With r2SCAN meta-GGA, we obtain for K₂Ti(O₂)F₄·H₂O in P2₁/c a heat of formation of -2.46 eV atom⁻¹.